Within r2SCAN+rVV10, Cu(111) deposited on Mg-terminated cubic perovskite-type KMgF3(001) is found to have a metal–substrate distance of 2.69 Å.